DFT-HSE06 predicts that Hg5O3Br (P-1) has a calculated band gap of 1.89 eV.